First-principles data

Q: What does HSE06 give for HfTiCu [P4/mmm, tetragonal] (remark: doubtful: it includes the strain energy of another functional's geometry)?
A: The formation energy is -0.09 eV/atom.